gaseous LaCl3(AsH3) | PBE0-D3(BJ) | central-atom-to-ligand La-Cl distance: 2.592 Å | central-atom-to-ligand La-As distance: 3.171 Å | IAO charge on the central La: 1.05 e | QTAIM atomic charge q(La) at the central atom: 2.06 e